WMgSrRaO6 in No. 216 by r²SCAN shifted to the HSE06 gap -> lowest photon energy with direct absorption coefficient α_dir ≥ 10 μm⁻¹ 4.92 eV, direct optical absorption coefficient α at λ = 589 nm 0.00 per μm, ideal solar cell efficiency η (thickness L = 0.5 μm, direct absorption) 0.0 %
ZrCdF6 in No. 225 by r²SCAN shifted to the HSE06 gap -> lowest photon energy with direct absorption coefficient α_dir ≥ 10 μm⁻¹ 8.96 eV, direct optical absorption coefficient α at λ = 589 nm 0.00 per μm, ideal solar cell efficiency η (thickness L = 0.5 μm, direct absorption) 0.0 %
Ba2AgB2O6 in No. 12 by r²SCAN shifted to the HSE06 gap -> lowest photon energy with direct absorption coefficient α_dir ≥ 10 μm⁻¹ 2.05 eV, ideal solar cell efficiency η (thickness L = 0.5 μm, direct absorption) 20.4 %
Pm2Hf2O7 in Fd-3m by r²SCAN shifted to the HSE06 gap -> lowest photon energy with direct absorption coefficient α_dir ≥ 10 μm⁻¹ 6.70 eV, direct optical absorption coefficient α at λ = 589 nm 0.00 per μm, ideal solar cell efficiency η (thickness L = 0.5 μm, direct absorption) 0.0 %